crystal, symmetry, system, functional, remark, result
"loss of one H atom from adsorbed SiH3OH to the surface, forming SiH2OH* and H*, on Si-terminated WSi2(112) in the tetragonal phase", -, -, r2SCAN+rVV10//rev-vdW-DF2, not checked against measurements, reaction energy for separately adsorbed reactants and products -1.20 eV
initially pristine wurtzite ZnO(10-10) with HF adsorbed at 6.0 nm⁻², -, cell area 1.34 nm², r2SCAN+rVV10, "a rebuilt layer, which a real surface needn't reach; from a provisional projection", bond-averaged H-O ICOHP for added H atoms with O coordination number 1 -9.09 eV; mean H-O bond order (ICOBI) for added H bonded to 1 O 0.72
H interstitial near the amorphous Hf0.5Zr0.5O2/amorphous SiO2 interface, -, "1.3 Å inside a-SiO2 from interface 1, coordinated by 1 O (q = +1) or 1 Si (q = -1)", HSE, "one site in one model; a metastable level; the H stays a proton, with its electrons on the stack's own atoms; this method missed its lab check", +1/0 CTL referenced to the VBM of amorphous Hf0.5Zr0.5O2 5.16 eV; (+1/0) charge transition level below the CBM of amorphous Hf0.5Zr0.5O2 0.15 eV; +1/0 CTL referenced to the VBM of amorphous SiO2 5.93 eV; (+1/0) charge transition level below the CBM of amorphous SiO2 1.54 eV
RhCl3 + Zn → RhCl2 + ZnCl reaction with all species adsorbed on Rh(111), -, -, optB88-vdW//rev-vdW-DF2, this method puts whole depositions too far uphill, reaction energy for separately adsorbed reactants and products -0.09 eV
the reaction Mo((CH3)3CN)2(N(CH3)2)2(g) + 14 N2H4(g) → Mo(s) + HN(CH3)2(g) + CH3NCH2(g) + 8 HCN(g) + 22 NH3(g), -, -, ωB97M-V with measured sublimation enthalpies, this method missed its lab check, ΔH_rxn(298 K) -11.32 eV
"model Ru native oxide: disordered RuO2 overlayer on Ru(0001), 3.8 OH per nm²", -, "reaction [C2H3O2]* + Hf(NMe2)4 → NMe2* + [C2H3O2]Hf(NMe2)3* (Hf(NMe2)4 = tetrakis(dimethylamido)hafnium) at a full inhibitor layer of acetic acid (bound by AcOH + OH* → C2H3O2* + H2O; 3.8 per nm²), at a gas pressure of 10 Pa, in a 1.57 nm² simulation cell", transition-state theory on optB88-vdW//r2SCAN+rVV10, "not checked against measurements; from a constrained structure, not a true saddle; its electronic state is in doubt; one patch of a glass that a learned potential made; other bonds change too; the product can fall back, so it assumes a further step that takes 1 s; with estimated vibrations", "log10 of the net rate per site in s⁻¹ at 150 °C, ignoring competing reactions 1.0; log10 of the net rate per site in s⁻¹ at 250 °C, ignoring competing reactions -2.7; log10 of the net rate per site in s⁻¹ at 350 °C, ignoring competing reactions -5.2"
monoclinic zirconium dioxide, "P2_1/c, #14", "Ru_Zr, charge-state-specific ground-state geometry", r²SCAN, not checked against measurements, "ΔV_rel (q = -1, E_F = E_V) 0.5 Å^3; relaxation volume for q = -1, E_F at the CBM 0.4 Å^3"
perovskite NdAlO3, -, "stress-free, space group R-3c", r2SCAN+rVV10, not checked against measurements; functionals give different space groups; 4f levels left out, VBM O fraction 0.94; VBM Nd fraction 0.06; Nd weight at the conduction band minimum (CBM) 0.80; O weight at the conduction band minimum (CBM) 0.20
β-Si3N4(0001) with 6.0 OH and 6.0 NH per nm², -, "tricarbonyl(cycloheptatriene)molybdenum adsorbed, 1.50 nm² cell, gas at 10 Pa", transition-state theory on r2SCAN+rVV10, not checked against measurements; the slab has a lower form, "log10 θ_mol,eq (fractional, non-reactive) at 250 °C -7.1"
HNMe2 adsorbed on bare Ru(0001), -, "coverage 0.99 per nm², intact", r2SCAN+rVV10, this method missed its lab check, adsorption energy (negative if bound) -1.60 eV
an O vacancy near the interface of SiO2 on the polar faces of 4H-SiC, -, "0.9 Å into the amorphous SiO2 from interface 1, the Si face, (0001), of 4H-SiC against SiO2, total charge 0, reaction: Si-Si + H2O → Si-OH + H-Si", HSE, one path at one site in one model; the bonds that change differ from those named; an end point may not be fully relaxed; not checked against measurements, E_IS relative to neutral site + H2O(g) -0.15 eV; final-state energy relative to the isolated neutral site and gas-phase H2O -0.42 eV
"single Co atom on defective monolayer h-BN (free-standing, 4-atom vacancy: one B and its three first neighbours)", -, -, rev-vdW-DF2 on r2SCAN+rVV10 geometries, the same calculation in r2SCAN+rVV10 missed its lab check, E_sheet + E_free atom − E_sheet+atom at the most stable site 3.20 eV; energy at the global minimum site vs. adatom on the pristine sheet -2.65 eV
reaction Ti(CH3CH(CH3)O)4(g) + 9/4 [Al(CH3)2Cl]2(g) → Al3Ti(s) + 3/2 AlCl3(g) + 4 CH3C(CH3)O(g) + 3 CH3CCH(g) + 19/2 H2(g), -, -, rev-vdW-DF2, "this method missed its lab check, putting depositions too far uphill", "ΔE_rxn (electronic) 17.85 eV; thermodynamic driving force as ΔG of reaction at 200 °C, each gas at 1 bar 6.44 eV; thermodynamic driving force as ΔG of reaction at 300 °C, each gas at 1 bar 4.51 eV; thermodynamic driving force as ΔG of reaction at 400 °C, each gas at 1 bar 2.58 eV"
amorphous InGaZnO4 (cooled at 270 K/ps), -, "Zn atom (bonded to 4 O at 1.93 to 2.04 Å), defect-free, quenched sample 2", LAK on r2SCAN geometries, such values missed their lab check; a learned potential made the glass, ⁶⁷Zn quadrupole coupling constant (C_Q) -21.6 MHz
tungsten substituting for gallium near the interface of amorphous HfO2 on amorphous InGa3Zn2O8, -, 1.5 Å into the a-InGa3Zn2O8 from interface 1, TASK, one site in one model; one charge is only metastable; the glass itself may hold the carrier; includes a wider rearrangement of the stack; the same calculation in HSE06 missed its lab check, +2/+1 CTL referenced to the VBM of amorphous InGa3Zn2O8 3.68 eV; +2/0 CTL referenced to the VBM of amorphous InGa3Zn2O8 3.49 eV
a-HfO2 (6.7 OH/nm²), -, "HfI4 adsorbed on a full inhibitor layer of ethanol (bound by EtOH + OH* → C2H5O* + H2O; 5.9 per nm²), supercell area of 1.19 nm²", transition-state theory on HSE06-D3(BJ)//r2SCAN+rVV10, not checked against measurements; one patch of a glass that a learned potential made; with estimated vibrations, Arrhenius activation energy for molecular desorption (250 °C) 0.97 eV; log10 of the molecular desorption rate constant in s⁻¹ at 150 °C 6.3; log10 of the molecular desorption rate constant in s⁻¹ at 250 °C 8.5; log10 of the molecular desorption rate constant in s⁻¹ at 350 °C 10.0
gas-phase reaction AsPh3 → AsPh2 + Ph, -, -, PBE0-D3(BJ), -, "r(As-C), leaving ligand, reactant geometry 1.953 Å; summed Wiberg-Mayer bond order to the departing ligand 0.94; compliance-based force constant of the bond that breaks 254 N/m; q_Bader(leaving ligand) in the reactant -0.32 e; D_e to unrelaxed fragments 325 kJ/mol"
"In-Ga-Zn oxide (amorphous, 3:1:2 metal atomic ratio)", -, "Zn atom (bonded to 6 O; 3.61 Å from the defect) at an O vacancy holding one H (charge +1; as H on metal; the missing O was bonded to 3 In; nearest metals In at 2.1 Å, In at 2.2 Å, In at 2.6 Å, Zn at 3.3 Å and Zn at 3.5 Å)", HSE06 on r2SCAN geometries, such values missed their lab check; a learned potential made the glass, ⁶⁷Zn quadrupole coupling constant (C_Q) 14.5 MHz
HfO2 (polar orthorhombic Pca2₁) doped with Ba on 3.12% of the cation sublattice and charge-balanced by vacancies on 1.56% of O sites, -, "(001) film, in-plane biaxial strain -3%, a single quasi-random Hf31BaO63 configuration, best (lowest) unconstrained path found for reversing P in 32 f.u.", r²SCAN, not checked against measurements; the path passes a structure below both polar states, polarisation switching barrier 30.6 meV per formula unit
2H-tungsten diselenide, "P6_3/mmc, #194", "P_Se-H_i, 2H polytype, at the measured lattice, charge 0, C3v symmetry, local vibrational mode: the 4th highest of 4, 2-fold degenerate", r²SCAN, -, harmonic frequency ω 381 cm^-1; harmonic LVM frequency ω after D-for-H substitution at the defect 365 cm^-1
4-layer stack of H-MoTe2 in AbA BcB CaC AbA stacking, -, "bottom-up stacking notation, uppercase anions, clamped-ion calculation with symmetric dual-gate doping and 300 K carriers", rev-vdW-DF2, not checked against measurements, fractional carrier population of layer 3 from the bottom at a p-type doping of 1×10¹³ cm⁻² 0.37; fractional carrier population of layer 4 from the bottom at a p-type doping of 1×10¹³ cm⁻² 0.43; fractional carrier population of layer 1 from the bottom at a p-type doping of 0.3×10¹³ cm⁻² 0.01; fractional carrier population of layer 2 from the bottom at a p-type doping of 0.3×10¹³ cm⁻² 0.10; fractional carrier population of layer 3 from the bottom at a p-type doping of 0.3×10¹³ cm⁻² 0.42; fractional carrier population of layer 4 from the bottom at a p-type doping of 0.3×10¹³ cm⁻² 0.47
HfRh, Pm-3m, r2SCAN structure, PBEsol + Boltzmann transport with a constant mean free path, the same calculation in r2SCAN missed its lab check; the lattice has imaginary phonons at 295 K in one or more functionals, initial slope dρ_H/dB of the ordinary Hall resistivity at 295 K (negative if electron-like) -0.903 ×10⁻¹⁰ m³/C
cleavage of the B(AsH3)–H bond in gas-phase BH(AsH3), -, -, PBE0-D3(BJ)//ωB97X-D3(BJ), "not checked against measurements; a ground state's spin is unsure; a species has a lower, rearranged form; the neutral has a lower form", "bond strength (BDE, 0 K) 3.71 eV"
gas-phase electron-impact dissociative ionization CHF2CH2 + e⁻ → CH2⁺ + CHF2 + 2e⁻, -, "parent molecule: 2,2-difluoroethyl radical", ωB97M-V//ωB97X-D3(BJ), not checked against measurements, thermochemical threshold at 0 K 14.69 eV